Simulation summary

V4Si2C [Pbam]
functional: DFT-r2SCAN
electrons per atom (filled shells, V 3d): 4.0
band centre from the Fermi level (filled shells, V 3d): -2.13 eV
electrons per atom (filled shells, Si 3p): 2.9
band centre from the Fermi level (filled shells, Si 3p): -3.65 eV
electrons per atom (filled shells, C 2p): 3.3
band centre from the Fermi level (filled shells, C 2p): -4.40 eV

Ba2HoInSe5 [Cmc21]
functional: r2SCAN+rVV10
electron mass (along a): 0.18 m_e
electron mass (along c): 0.28 m_e
electron mass (along b): 0.51 m_e

CuPtZn [Imm2, No. 44]
functional: DFT-r2SCAN
colour CIELAB (L*): 81
colour CIELAB (a*): 1
colour CIELAB (b*): 5
colour CIELAB (C*): 5

Au2Cl3 [Fdd2]
functional: r2SCAN+rVV10
electron effective mass: 5.80 m_e

Al2SbSc5 [I4/mcm, No. 140]
functional: DFT-r2SCAN
states at Fermi level with spin-orbit coupling: 0.72 per eV per atom

Y4Fe3IrSi4 [P-4m2]
functional: DFT-r2SCAN
states at the Fermi level per eV per atom of its element (Y 4d): 0.73
states at the Fermi level per eV per atom of its element (Fe 3d): 0.78
states at the Fermi level per eV per atom of its element (Ir 5d): 0.13
states at the Fermi level per eV per atom of its element (Si 3p): 0.17

As2BaLaNi2 [P-3m1, No. 164]
functional: DFT-r2SCAN
electrons per atom (filled shells, Ba 5p): 6.0
band centre from the Fermi level (filled shells, Ba 5p): -13.57 eV
electrons per atom (filled shells, La 5d): 2.1
electrons per atom (filled shells, La 4f): 0.2
band centre from the Fermi level (filled shells, La 4f): -1.58 eV
electrons per atom (filled shells, Ni 3d): 9.0

Ba3InO6Rh [R-3c, No. 167]
functional: DFT-r2SCAN
electrons per atom (filled shells, Rh 4d): 7.3
band centre from the valence band top (filled shells, Rh 4d): -2.16 eV
electrons per atom (filled shells, O 2p): 5.1
band centre from the valence band top (filled shells, O 2p): -2.90 eV

C18H18N2O [P-1]
functional: r2SCAN+rVV10 shifted to the HSE06 gap
onset of direct absorption at 1 per μm: 3.63 eV
calculated onset above band gap: 0.26 eV
onset of direct absorption at 10 per μm: 3.71 eV
direct absorption at 589 nm: 0.00 per μm
efficiency of an ideal solar cell 0.5 μm thick by direct absorption: 1.0 %

AuSnSr2 [P21/m, No. 11]
functional: DFT-r2SCAN
mean Bader basin volume (Sr): 22.2 Å³
mean Bader basin volume (Au): 40.1 Å³
mean Bader basin volume (Sn): 45.2 Å³

Ti3Pt5 [Ibam]
functional: DFT-r2SCAN
shear modulus: 77.2 GPa
Young's modulus: 207 GPa
Poisson ratio: 0.34
density: 15.1 g/cm³
hydrostatic bulk modulus: 220 GPa
universal anisotropy index: 0.53

F8K2Sn [C2/m, No. 12]
functional: DFT-r2SCAN
volume: 17 Å³/atom